DFT results

According to derived from the RPA on the spins' coupling (on r²SCAN+U's orbitals), Bi4MnFe3O12 (space group P1, no. 1) has a RPA energy of the ferromagnetic state relative to the most stable antiparallel order of 140 meV per magnetic atom.
At the derived from the RPA on the spins' coupling (on r²SCAN+U's orbitals) level, NiTiTeO6 (space group R3) shows a RPA energy of the ferromagnetic state relative to the most stable antiparallel order of 0.0 meV per magnetic atom.
According to derived from the RPA on the spins' coupling (on r²SCAN+U's orbitals), Fe3Si2O8 (space group P21/c, no. 14) has a RPA energy of the ferromagnetic state relative to the most stable antiparallel order of 62 meV per magnetic atom.
At the derived from the RPA on the spins' coupling (on r²SCAN+U's orbitals) level, Mn2GeI6 (space group P-31m, no. 162) (remark: too small to rank the orders) shows a RPA energy of the ferromagnetic state relative to the most stable antiparallel order of 0.8 meV per magnetic atom.
According to derived from the RPA on the spins' coupling (on r²SCAN+U's orbitals), AgFe(SeO4)2 (space group C2/m, no. 12) has a RPA energy of the ferromagnetic state relative to the most stable antiparallel order of 6.9 meV per magnetic atom.
According to derived from the RPA on the spins' coupling (on r²SCAN+U's orbitals), Sr2Cu2VF12 (space group P-1, no. 2) has a RPA energy of the ferromagnetic state relative to the most stable antiparallel order of 6 meV per magnetic atom.
At the derived from the RPA on the spins' coupling (on r²SCAN+U's orbitals) level, RbYMnWO6 (space group P21) (remark: too small to rank the orders) shows a RPA energy of the ferromagnetic state relative to the most stable antiparallel order of 4 meV per magnetic atom.
At the derived from the RPA on the spins' coupling (on r²SCAN+U's orbitals) level, dolomite-type MnSn(BO3)2 (remark: too small to rank the orders) shows a RPA energy of the ferromagnetic state relative to the most stable antiparallel order of 0.0 meV per magnetic atom.